Calculated properties

- α-cristobalite SiO2(101) slab with single (Q3) silanols at a coverage of 4.9 nm⁻², O atom (bonded to C and Al; accepting an H bond from O; one of 2 alike) of intact adsorbed Al(OMe)3, θ = 0.61 nm⁻²: r²SCAN on r²SCAN+rVV10 geometries Bader charge of O (ground state) -1.36 e, Bader charge of O (with the core hole, counting its charge) -0.76 e, adsorbate's gain of Bader electrons with the core hole (which overstates the charge transfer) 0.10, range of the initial-state O 1s shifts over the like atoms (highest less lowest) 0.08 eV
- monoclinic IGZO [P2/m], defect pair of a vacant Ga site and the H interstitial, row-ordered Ga/Zn, charge state -2: r²SCAN Bader charge of O (one atom 1.4 Å from the defect's centre) -1.32 e, Bader charge of O (one atom 2.0 Å from the defect's centre) -1.25 e, Bader charge of O (mean over 2 atoms 2.4 Å from the defect's centre) -1.27 e, Bader charge of O (one atom 2.8 Å from the defect's centre) -1.29 e, Bader charge of Ga (one atom 2.9 Å from the defect's centre) 1.93 e, Bader charge of Zn (mean over 2 atoms 2.9 Å from the defect's centre) 1.33 e